BaPb3Fe2Nb2O12 [P42nm] was studied in r2SCAN, where its maximum on-site magnetic moment equals 3.72 μ_B, its magnetic polarization J equals 0.00 T and its energy of the lowest non-ferromagnetic order relative to the ferromagnetic state equals -17 meV per magnetic atom.
Within r2SCAN+U, V3B7O13I [F-43c] (remark: the magnetic order is undecided) is found to have a maximum on-site magnetic moment of 2.27 μ_B, a magnetic polarization J of 0.46 T and an energy of the lowest non-ferromagnetic order relative to the ferromagnetic state of 0.0 meV per magnetic atom.
Within r2SCAN, WCrNi2O8 [No. 51] is found to have a maximum on-site magnetic moment of 1.63 μ_B, a magnetic polarization J of 0.00 T and an energy of the lowest non-ferromagnetic order relative to the ferromagnetic state of -9 meV per magnetic atom.
Within r2SCAN, Ti9CrLi2N12 [No. 65] is found to have a maximum on-site magnetic moment of 2.18 μ_B, a magnetic polarization J of 0.00 T, a magnitude of the spin polarization at the Fermi level of 0.00 % and an energy of the lowest non-ferromagnetic order relative to the ferromagnetic state of -27 meV per magnetic atom.
MnTlO2 [No. 2] was studied in r2SCAN, where its maximum on-site magnetic moment equals 3.12 μ_B, its magnetic polarization J equals 0.00 T and its energy of the lowest non-ferromagnetic order relative to the ferromagnetic state equals -76 meV per magnetic atom.
Within r2SCAN+rVV10, LaO(O2) [Pmmn] (remark: the magnetic order is undecided) is found to have a maximum on-site magnetic moment of 0.33 μ_B, a magnetic polarization J of 0.22 T and an energy of the lowest non-ferromagnetic order relative to the ferromagnetic state of 0.0 meV per magnetic atom.
V3Hf4C3Cl7F [No. 156] was studied in r2SCAN, where its maximum on-site magnetic moment equals 2.38 μ_B and its energy of the lowest non-ferromagnetic order relative to the ferromagnetic state equals -109 meV per magnetic atom.
Within r2SCAN, Hg3Ba5 [No. 193] is found to have a maximum on-site magnetic moment of 0.28 μ_B, a magnetic polarization J of 0.02 T, a magnitude of the spin polarization at the Fermi level of 16 % and an energy of the lowest non-ferromagnetic order relative to the ferromagnetic state of -21 meV per magnetic atom.
Ga7Fe16Sc6 [No. 225] was studied in r2SCAN, where its maximum on-site magnetic moment equals 2.87 μ_B, its magnetic polarization J equals 1.05 T, its magnitude of the spin polarization at the Fermi level equals 27 % and its energy of the lowest non-ferromagnetic order relative to the ferromagnetic state equals 19 meV per magnetic atom.
Mn3CrDy3CaB16 [No. 6] was studied in r2SCAN (remark: 4f moments left out), where its maximum on-site magnetic moment equals 2.07 μ_B.
Rh2Cr2AlCuS8 [No. 44] was studied in r2SCAN, where its maximum on-site magnetic moment equals 2.66 μ_B, its magnetic polarization J equals 0.00 T and its energy of the lowest non-ferromagnetic order relative to the ferromagnetic state equals -13 meV per magnetic atom.
Experiment gives Cr2O3 (corundum, R-3c) an ordered moment of 2.76 μB (for Cr, extrapolated to 0 K). Cr2O3 [C2/m] was studied in r2SCAN+U, where its maximum on-site magnetic moment equals 2.44 μ_B, its magnetic polarization J equals 0.00 T and its energy of the lowest non-ferromagnetic order relative to the ferromagnetic state equals -67 meV per magnetic atom.
ZnW3V6 [No. 123] was studied in r2SCAN, where its maximum on-site magnetic moment equals 0.75 μ_B, its magnetic polarization J equals 0.00 T, its magnitude of the spin polarization at the Fermi level equals 0.00 % and its energy of the lowest non-ferromagnetic order relative to the ferromagnetic state equals -9 meV per magnetic atom.
Cu2Ti3O8 [C2/m] was studied in r2SCAN+U, where its maximum on-site magnetic moment equals 0.71 μ_B, its magnetic polarization J equals 0.00 T and its energy of the lowest non-ferromagnetic order relative to the ferromagnetic state equals -5 meV per magnetic atom.
Cs2Cu2Mo3O12 [P212121] was studied in r2SCAN+U (remark: the magnetic order is undecided), where its maximum on-site magnetic moment equals 0.76 μ_B, its magnetic polarization J equals 0.00 T and its energy of the lowest non-ferromagnetic order relative to the ferromagnetic state equals -1 meV per magnetic atom.
Within r2SCAN, Mn3Sb [No. 194] is found to have a maximum on-site magnetic moment of 3.79 μ_B, a magnetic polarization J of 0.00 T, a magnitude of the spin polarization at the Fermi level of 0.00 % and an energy of the lowest non-ferromagnetic order relative to the ferromagnetic state of -25 meV per magnetic atom.